DFT results

When V3NbAl2N2 (P3m1) is calculated with r2SCAN, the formation energy from the elements is -0.87 eV/atom.

We ran HSE06+D3 on PbH3Cl (Cmc21) and found that its effective mass of electrons is 0.44 mₑ.

We ran HSE06 on CsRbK2Ca4Bi4 (I4mm) (on the lattice of CsRbK2Ca4Sb4) and found that its calculated bandgap energy is 1.54 eV.

We ran HSE06 on β-cristobalite SiO2 (I-42d) (+2.4% biaxial strain in the (100) plane) and found that its effective mass of electrons is 0.58 mₑ. Measurements on SiO2 (amorphous) find an electron mass of 0.5 m_e (film, tunnelling effective mass, thermally grown thin oxide, Fowler-Nordheim tunnelling).

We ran MS-B86bl on NbZn2In (P4/mmm) (on the lattice of NbZn2Al) and found that its density of states within about 0.2 eV of the Fermi energy is 0.207 states/eV per atom and its average electron speed at the Fermi level is 7.737 10⁵ m/s.

When PdPtFeTe6 (P312) is calculated with PBEsol+DMFT, the calculated bandgap energy is 0.00 eV.

We ran rMS-RPBEl on MnTi2Se4 (C2/m) (spins up-up-down) and found that its calculated bandgap energy is 0.00 eV.

We ran r2SCAN on Mg3MoN3 (Cmcm) and found that its length of lattice vector a is 8.396 Å, its lattice constant b is 8.685 Å, its unit-cell parameter c is 4.415 Å, its mass density is 4.351 g/cm^3, its mean nearest-neighbour distance is 2.025 Å and its shortest bond length from Mg to its first coordination sphere is 2.118 Å.

When RbHg2AlTe4 (I222) is calculated with evGW@r2SCAN, the calculated bandgap energy is 2.53 eV.

When Ca3HfMn2O9 (P-3m1) is calculated with r2SCAN, the hole effective mass mh* harmonically averaged over directions is 1.270 mₑ and the maximum spin magnetic moment on a single atom is 2.710 μ_B.

When Hf3Zr2VN6 (P3m1) is calculated with MACE-MPA-0 (machine-learned potential), the mean atomic volume is 11.4 Å3/atom.

We ran LDA on Pb2AuO2I (R-3m) and found that its calculated smallest valence-to-conduction band gap at the same k-point is 1.725 eV.